Calculated properties

monoclinic Na2 Ni2 O7 Sb2 (C2/m) by PBE+U -> energy of formation -1.4 eV per atom
rocksalt VH (Fm3̄m) by DFT-LDA -> energy of formation -0.3 eV per atom
orthorhombic H1 I1 In2 Se2 (Pmm2) by DFT-LDA (remark: doubtful: it includes the strain energy of another functional's geometry) -> energy of formation -0.2 eV per atom
SbTaBi2I2 (P-6m2) by DFT-LDA (remark: doubtful: it includes the strain energy of another functional's geometry) -> energy of formation 0.1 eV per atom